First-principles data

| Formula | Space group | Method | Energy width ΔE of the hyperbolic window [eV] | Average interband contribution to Im(ε) in the 800–2500 nm range |
|---|---|---|---|---|
| ScPd2Si2 (scandium palladium silicide) | Cmc2_1 | DFT-r2SCAN | 0.00 | 32 |
| Ca3Y3MgS8 | R-3m | DFT-r2SCAN | 0.00 | 0.10 |
| MgZr2Cu6 | P6/mmm | DFT-r2SCAN | 0.00 | 51 |
| Sr5MgGa4 intermetallic | P4/mmm | DFT-r2SCAN | 0.00 | 28 |
| BaZnGa | P-6m2 | DFT-r2SCAN | 0.04 | 25 |
| Y2CuAgGa2 | P3m1 | DFT-r2SCAN | 0.00 | 38 |
| YbMgPd intermetallic | Pnma | DFT-r2SCAN | 0.00 | 49 |
| AuSn3P2 (gold tin phosphide) | I4/mmm | DFT-r2SCAN | 0.00 | 48 |